DFT results

crystal, symmetry, system, functional, remark, result
CuK2O2, -, "slab model of the (110) surface, ~11 Å thick, indexed on the ordered crystal's axes", DFT-LDA, "doubtful: the run may have ended in a false, metastable or unconverged electronic or spin state", magnetization M 0.00 μB per atom
C7GeSi7Sn, "Pmm2, No. 25", -, r2SCAN meta-GGA, -, DOS within ~0.4 eV of E_F 0.079 states/eV per atom
CoFeNi6Pt6, "Cm, No. 8", -, SevenNet-0 (machine-learned potential), -, largest normal-mode wavenumber at the simulation cell's Brillouin-zone center 290.4 cm⁻¹; energy relative to the composition-weighted average of CoPt3Ni3 and FePt3Ni3 in their R3m forms 3.003 meV per atom
Al5Co4Ta, "P4/mmm, No. 123", -, vdW-DF-cx, doubtful: it includes the strain energy of another functional's geometry, E_form -0.54 eV per atom